Simulation summary

[r2SCAN] Zr3Co7Cu2 [R-3m]: Bader partial charge averaged over Zr sites = 1.53 e, Bader partial charge averaged over Co sites = -0.52 e, Bader partial charge averaged over Cu sites = -0.47 e